Crystal, Case, Method, Remark, Initial-state chemical shift of the O 1s binding energy from its mean in the defect-free film [eV], Initial-state O 1s core-level shift (CLS) from the same atom's binding energy in the pristine structure [eV]
low-density amorphous InGaZnO4 (5.24 g/cm³), "O atom (bonded to 2 In and 2 Zn; 3.39 Å from the defect) at interstitial H (charge +1; as a hydroxyl; nearest metals Ga at 2.5 Å, Ga at 2.6 Å, Zn at 2.6 Å, In at 2.7 Å and Ga at 2.9 Å)", r2SCAN meta-GGA, "not checked against measurements; a learned potential made the glass; without the cell's charged background, about 0.2 eV higher per unit of positive charge; with the core hole its sign may differ", -0.33, -0.03